Calculated properties

ScInN2 (P4/mmm), (110) surface, 4.6 Å film by HSE → EA 3.56 eV